First-principles data

An O atom (bonded to 4 In; 2.64 Å from the defect) at interstitial H (charge +1; as a hydroxyl; nearest metals In at 2.6 Å, In at 2.6 Å, In at 2.6 Å, In at 2.7 Å and In at 2.8 Å) in am-In2O3 was studied in LAK on r2SCAN geometries (remark: such values missed their lab check; a learned potential made the glass; the sign means little, as η is near 1), where its C_Q(¹⁷O) equals -1.94 MHz.
Within DFT (r2SCAN), F on O's site next to a vacancy of O in cubic Sc2O3 in Ia-3 (charge -3) (remark: such values missed their lab check, which had only other elements) is found to have an initial-state Sc 2p BE shift vs. pristine bulk (one atom, 1.4 Å from defect center) of -1.48 eV, an initial-state Sc 2p BE shift vs. pristine bulk (one atom, 2.8 Å from defect center) of -0.27 eV, a Sc 2p BE shift vs. the defect-free crystal in the initial-state approximation (single atom 2.9 Å from the defect centre, 3rd highest in value of 3 environments at this distance) of -1.01 eV, an initial-state Sc 2p core-level binding energy shift relative to the pristine crystal for an atom 2.9 Å from the defect center (2nd highest value among 3 inequivalent site types at that distance) of -0.94 eV, an initial-state ΔE_B(Sc 2p), defective minus perfect crystal, for a single atom 2.9 Å from the defect centre (highest signed value of 3 site types there) of -0.33 eV and an initial-state Sc 2p BE shift vs. pristine bulk (one atom, 3.6 Å from defect center) of -1.12 eV.
the reaction Cu(hfac)(vtms)(g) + [AlI3]2(g) + 2 H2(g) → CuAl(s) + Al(hfac)I2(g) + vtms(g) + 4 HI(g) (hfac: hexafluoroacetylacetonate, vtms: vinyltrimethylsilane, SiC5H12) was studied in rev-vdW-DF2 (remark: this method missed its lab check, putting depositions too far uphill), where its ΔE_el for the reaction equals 2.32 eV, its Gibbs free energy of reaction at 200 °C and 1 bar partial pressure of each gas equals 0.67 eV, its Gibbs free energy of reaction at 300 °C and 1 bar partial pressure of each gas equals 0.37 eV and its Gibbs free energy of reaction at 400 °C and 1 bar partial pressure of each gas equals 0.07 eV.
An ordered alloy with C substituting for 1 of 8 N atoms in titanium mononitride in Fm-3m (neutral Ti8N7C cell of symmetry Fm-3m, in tension along [100], other stresses relaxed) was studied in DFT (r2SCAN), where its min. Ti-N distance at max. stress (neighbors defined at zero strain) equals 2.06 Å, its length of the longest original Ti–N bond at the stress maximum equals 2.70 Å, its min. Ti-C distance at max. stress (neighbors defined at zero strain) equals 2.09 Å and its length of the longest original Ti–C bond at the stress maximum equals 2.18 Å.
A C atom (in CHO2; bonded to H and 2 O) of the adsorbed product of the step OH* + HCOOH → O2CH* + H2O on hydroxylated rutile SnO2(110) (OH_t 4.7 nm⁻², OH_br 4.7 nm⁻²) (coverage 0.78 per nm²) was studied in HSE06 ΔSCF on r2SCAN+rVV10 geometries (remark: not checked against measurements; the product may have lower forms; less sure, as electrons probably drifted into a level that the hole pulls down), where its ΔE_b(C 1s) relative to the C site with bonds to H and 2 O in an isolated HCOOH molecule equals -1.66 eV.
Within r2SCAN with half a core hole, an O atom (neighbours Ga at 1.83 Å (which has 4 O), Ga at 1.99 Å (5 O), Zn at 2.05 Å (4 O), Zn at 2.43 Å (5 O)) in amorphous oxide of Ga and Zn in the atomic ratio 1:2 (defect-free, quenched sample 6, 1 eV broadening, energy scale calibrated to ZnO's measured peak) (remark: not checked against measurements; a learned potential made the glass) is found to have an O K-edge σ_abs at peak 1 of 2 of 1.15 Mb and an O K-edge XAS peak cross-section (peak 2 of 2) of 0.75 Mb.
Within harmonic transition-state theory on RPBE//rev-vdW-DF2, the reaction HF* → F* + H* on Ru/Si-terminated CsCl-type RuSi(110) precovered with 10.3 F per nm² (0.97 nm² cell) (remark: the surface itself rearranges; the layer rearranges into a lower form than its reference; the layer has a lower arrangement that the search missed; the barrier may be too high, as the path starts above the reactants' lowest state; counts from the reactant's rearranged layer; the top may be too high, as its layer is in a higher form than the reactant's; the search may have missed a lower arrangement of the layer; may include a further rebuilding of the surface; the layer is metastable; a lower path, on which other bonds change too, may exist) is found to have a log10 of the forward rate coefficient in s⁻¹ at 200 °C of -6.2, a log10 of the forward rate coefficient in s⁻¹ at 300 °C of -2.9 and a log10 of the forward rate coefficient in s⁻¹ at 400 °C of -0.5.
The band of the antisymmetric In-C stretch of CH3 bonded to In (one mode per cell) at the reacting site after the step O-H* + InMe3 → O-InMe2* + CH4 on (-111) facet of monoclinic HfO2 hydroxylated to 2.3 terminal and 2.3 bridging OH sites per nm² (1.3 nm² cell) was studied in DFT (PBEsol) (remark: not checked against measurements; another conformer than in r2SCAN+rVV10; noisy force constants; the product may have lower forms; rough, from few k-points), where its in-plane IR intensity per cell (x + y) equals 90 km/mol.
Within r2SCAN-D4//ωB97X-D3(BJ), electron ionization of gaseous Cr(CO)5(PF3) with neutral loss of Cr(CO)5 to leave PF3⁺ and 2 free electrons (remark: not checked against measurements) is found to have a thermochemical threshold at 0 K of 12.82 eV.
CH2OH adsorbed on Rh(111) precovered with 1.9 (EtCp) per nm² (1.57 nm² cell) was studied in rev-vdW-DF2 (remark: this method missed its lab check on clean surfaces; the clean surface's cell may differ in width), where its adsorption energy difference from the bare surface (positive if weaker) equals 0.12 eV.
the conversion of Mo(PF3)6(g) + 2 SiHCl3(g) + 2 H2(g) into MoSi2(s) + 6 PF3(g) + 6 HCl(g) was studied in RPBE//rev-vdW-DF2 (remark: this method missed its lab check, putting depositions too far uphill), where its Gibbs free energy of reaction at 200 °C and 1 bar partial pressure of each gas equals -1.01 eV, its Gibbs free energy of reaction at 300 °C and 1 bar partial pressure of each gas equals -2.11 eV and its Gibbs free energy of reaction at 400 °C and 1 bar partial pressure of each gas equals -3.19 eV.
Within DFT (r2SCAN), Zn in an interstitial position in rhombohedral perovskite lanthanum aluminum oxide (remark: this charge state isn't settled) is found to have a r_min(Zn–O), charge state q = 0 of 2.01 Å.